Computed values

formula; system; method; remark; mean optical permittivity
monoclinic (P21/c) HfO2 where Y and Si occupy 12.5% and 6.25% of the cation sites and compensating vacancies occupy 3.12% of the O sites; unstressed, disorder represented by a single Hf26Y4Si2O62 quasirandom cell; DFT-HSE06; not checked against measurements; 4.04